cubic wolfram [#229], I randomly substituted for W, concentration of 3.0 per 100 host sites | DFT (PBEsol) | density 19.3 g/cm^3 | volume change relative to the perfect crystal with the same number of lattice sites (uncertainty at least 0.5 percentage points) 1.0 %